Formula; Space group; Theory; Total magnetic moment per atom [μ_B/atom]
B2OTi3; Cmmm, #65; PBE; 0.0